Simulation summary

We ran HSE06 on Hf2Si2TaW (P-4m2, no. 115) (remark: doubtful: the cell and its end members may not have kept one structure) and found that its energy of mixing from HfTaSi and HfWSi in the P4/nmm structure is -34.56 meV/atom.
We ran WC on MoTa3W4 (Pmm2, no. 25) (remark: doubtful: it includes the strain energy of another functional's geometry) and found that its formation energy is 0.08 eV per atom.
We ran r2SCAN+rVV10 on Mo3Se2Te6Zr (P3m1, no. 156) and found that its density is 7.046 g/cm³, its mean distance to the nearest neighbour is 2.702 Å, its lattice constant a is 3.574 Å, its lattice constant c is 27.75 Å and its mean distance from the Zr site to its 6 nearest neighbours is 2.765 Å.
We ran LDA on beta-silicon nitride (+2.25% shear deformation between [0001] and [1-100]) and found that its energy relative to the unstrained cell is 1.587 meV/atom and its shear stress is 2.188 GPa.
When BeLi2SiTe4 (I-4, no. 82) is calculated with HSE06, the formation energy is -0.61 eV per atom.
We ran optPBE-vdW on Ta2P3 (P-6m2) and found that its elastic constant C33 is 369.6 GPa, its elastic constant C44 is 91.78 GPa, its Poisson's ratio (Hill average) is 0.269, its longitudinal speed of sound in a polycrystal is 5.284 km/s, its transverse speed of sound in a polycrystal is 2.969 km/s and its elastic Debye temperature is 380.2 K.
When As2BaSr2 (P-3m1, no. 164) is calculated with PBEsol, the elastic constant C33 is 26.45 GPa, the elastic constant C44 is 26.67 GPa, the Poisson's ratio (Hill average) is 0.292, the longitudinal speed of sound in a polycrystal is 3.376 km/s, the transverse speed of sound in a polycrystal is 1.830 km/s and the elastic Debye temperature is 185.9 K.
We ran r2SCAN+D3(BJ) on Cl6CsInKLu (R3, no. 146) and found that its mean electronic relative permittivity is 2.913, its long-wavelength refractive index (mean over directions) is 1.707 and its birefringence (extraordinary less ordinary index) is -0.028.
We ran PET-MAD-S 1.6 (machine-learned potential) on BiCs2Mg2P (P4mm, no. 99) and found that its shear modulus (Hill average) is 15.28 GPa, its Young's modulus (Hill average) is 36.06 GPa, its elastic constant C11 is 49.87 GPa, its elastic constant C12 is 3.38 GPa, its elastic constant C13 is 11.10 GPa and its elastic constant C33 is 24.02 GPa.
We ran HSE06 on HfGaSi (Imma) and found that its calculated band gap is 0.00 eV.
When CdMgO6Zn4 (P3m1, no. 156) is calculated with PBEsol, the bulk modulus is 130 GPa.
We ran Stillinger-Weber (force field) on CdSSe2Zn2 (Cc, no. 9) and found that its volume is 23.4 Å³ per atom.